DFT results

Within DFT-PBEsol, a 2D sheet of Ti2ZrSe6 (remark: doubtful: the cell and its end members may not have kept one structure) is found to have an alloy formation energy referenced to the corresponding TiSe2 and ZrSe2 sheets of 11.97 meV atom⁻¹.